crystal & symmetry & method & remark & B/G & longitudinal sound velocity [km/s] & shear wave velocity [km/s] & mean sound speed [km/s] & Debye temperature T$_D$ [K] & lower limit of lattice thermal conductivity [W/m-K] \\
\hline
AuAlSe$_2$ & P4$_2$/m & r2SCAN+rVV10 & - & 2.11 & 2.30 & 1.24 & 1.38 & 136 & 0.29 \\
NbRhB$_3$ & Cmcm & r²SCAN & metallic, and in good metals electrons carry most of the heat & 1.71 & 8.21 & 4.71 & 5.23 & 737 & 2.2 \\
VCr$_2$Ir$_3$ & Cmmm & r²SCAN & metallic, and in good metals electrons carry most of the heat & 1.71 & 5.56 & 3.19 & 3.54 & 442 & 1.2 \\
V$_2$RuIr & P2$_1$/m & r²SCAN & metallic, and in good metals electrons carry most of the heat & 2.58 & 5.77 & 2.92 & 3.27 & 408 & 1.1 \\